When TaNbPt2Zn8 (C2/m) is calculated with HSE06, the ΔE_f is -0.1 eV per atom.